Calculated properties

Crystal, Space group, Method, Remark, m*_e along the heaviest axis [m₀], Hole effective mass in the heaviest direction [m₀]
BiTa3O10, #25, DFT (r2SCAN), or more, 50, 50